{"compound": "Bi-doped Si3Ge (P-4m2, 1.5×10²¹ cm⁻³, 12.5% of Ge sites substituted)", "system": "ordered alloy, neutral dopants in a periodic supercell, undoped r2SCAN lattice parameters, without SOC", "method": "r²SCAN", "remark": "not checked against measurements", "EV(doped) − EV(undoped) with the host cores aligned [eV]": -0.046, "retained spectral weight at the valence band maximum (VBM) [%]": 98, "Bi share of the VB edge [%]": 6.0, "energy shift of the bottom of the conduction band on doping, with the cores of the host atoms lined up [eV]": -0.365, "spectral weight PKm(k) of the conduction band edge state [%]": 83, "Bi contribution to the conduction band minimum [%]": 12}
{"compound": "heavily doped GaAs (F-43m) with 3.7% substitution of As by Si ([Si] = 8.1×10²⁰ cm⁻³)", "system": "periodic dopants in charge state q = 0, undoped lattice parameters from r2SCAN, w/o SOC", "method": "r²SCAN", "remark": "not checked against measurements", "EV(doped) − EV(undoped) with the host cores aligned [eV]": 0.124, "retained spectral weight at the valence band maximum (VBM) [%]": 94, "Si share of the VB edge [%]": 4.9, "energy shift of the bottom of the conduction band on doping, with the cores of the host atoms lined up [eV]": 0.089, "spectral weight PKm(k) of the conduction band edge state [%]": 94, "Si contribution to the conduction band minimum [%]": 0.6}
{"compound": "InGaZnO4 (R3m) with Ta on 11.1% of the In sites (1.4×10²¹ cm⁻³)", "system": "crystal with Ga and Zn in separate layers, periodic array of neutral dopants, at the undoped r2SCAN lattice, no spin-orbit coupling", "method": "TASK on r²SCAN geometries", "remark": "not checked against measurements; its carriers are neither clearly free nor bound", "EV(doped) − EV(undoped) with the host cores aligned [eV]": 0.019, "retained spectral weight at the valence band maximum (VBM) [%]": 98, "Ta share of the VB edge [%]": 0.0, "energy shift of the bottom of the conduction band on doping, with the cores of the host atoms lined up [eV]": -0.070, "spectral weight PKm(k) of the conduction band edge state [%]": 98, "Ta contribution to the conduction band minimum [%]": 2.1}
{"compound": "β polymorph of Ga2O3 (C2/m) with 6.3×10²⁰ hafnium atoms per cm³ in place of 1.67% of its gallium atoms", "system": "neutral dopants periodically arranged on sites with 6-fold oxygen coordination, undoped lattice constants from r2SCAN, SOC omitted", "method": "TASK on r²SCAN geometries", "remark": "not checked against measurements", "EV(doped) − EV(undoped) with the host cores aligned [eV]": -0.028, "retained spectral weight at the valence band maximum (VBM) [%]": 97, "Hf share of the VB edge [%]": 0.0, "energy shift of the bottom of the conduction band on doping, with the cores of the host atoms lined up [eV]": 0.000, "spectral weight PKm(k) of the conduction band edge state [%]": 99, "Hf contribution to the conduction band minimum [%]": 0.4}
{"compound": "3C polytype of SiC (F-43m) in which phosphorus substitutes for 1.56% of the silicon atoms (7.6×10²⁰ dopants per cm³)", "system": "periodic dopants in charge state q = 0, undoped lattice parameters from r2SCAN, w/o SOC", "method": "LAK on r²SCAN geometries", "remark": "not checked against measurements", "EV(doped) − EV(undoped) with the host cores aligned [eV]": -0.021, "retained spectral weight at the valence band maximum (VBM) [%]": 98, "P share of the VB edge [%]": 0.3, "energy shift of the bottom of the conduction band on doping, with the cores of the host atoms lined up [eV]": -0.055, "spectral weight PKm(k) of the conduction band edge state [%]": 99, "P contribution to the conduction band minimum [%]": 2.7}
{"compound": "bulk GaN (P63mc) in which oxygen occupies 2.78% of the nitrogen positions (impurity density 1.2×10²¹ cm⁻³)", "system": "periodic dopants in charge state q = 0, undoped lattice parameters from r2SCAN, w/o SOC", "method": "LAK on r²SCAN geometries", "remark": "not checked against measurements", "EV(doped) − EV(undoped) with the host cores aligned [eV]": -0.053, "retained spectral weight at the valence band maximum (VBM) [%]": 95, "O share of the VB edge [%]": 0.4, "energy shift of the bottom of the conduction band on doping, with the cores of the host atoms lined up [eV]": -0.196, "spectral weight PKm(k) of the conduction band edge state [%]": 96, "O contribution to the conduction band minimum [%]": 2.3}
{"compound": "4H-SiC (P63mc) with a substitutional Ge concentration of 1.0×10²¹/cm³ (2.08% of Si lattice sites)", "system": "r2SCAN cell dimensions of the dopant-free crystal, periodic neutral dopants, h site 4-fold coordinated by C, local point group 3m, spin-orbit effects excluded", "method": "HSE06 on r²SCAN geometries", "remark": "not checked against measurements; another form is close in energy, and other methods may prefer it", "EV(doped) − EV(undoped) with the host cores aligned [eV]": 0.004, "retained spectral weight at the valence band maximum (VBM) [%]": 99, "Ge share of the VB edge [%]": 0.8, "energy shift of the bottom of the conduction band on doping, with the cores of the host atoms lined up [eV]": 0.017, "spectral weight PKm(k) of the conduction band edge state [%]": 99, "Ge contribution to the conduction band minimum [%]": 1.2}
{"compound": "InGaZnO4 (R3m) with Ta on 25% of the In sites (3.1×10²¹ cm⁻³)", "system": "crystal with Ga and Zn in separate layers, periodic array of neutral dopants, at the undoped r2SCAN lattice, no spin-orbit coupling", "method": "HSE06 on r²SCAN geometries", "remark": "not checked against measurements", "EV(doped) − EV(undoped) with the host cores aligned [eV]": 0.037, "retained spectral weight at the valence band maximum (VBM) [%]": 98, "Ta share of the VB edge [%]": 0.1, "minority-spin VBM minus majority-spin VBM [eV]": -0.001, "energy shift of the bottom of the conduction band on doping, with the cores of the host atoms lined up [eV]": -0.259, "spectral weight PKm(k) of the conduction band edge state [%]": 77}